Within rev-vdW-DF2, *ZrHCl3 + *H → *ZrCl3 + *H2 on ZrAl3(110) (D0₂₃, Al-terminated) (remark: this method missed its lab check; a stray imaginary mode, so a lower structure may lie near; no saddle was found on the path) is found to have a top of the proposed energy profile, referenced to the individually adsorbed reactants of 1.05 eV.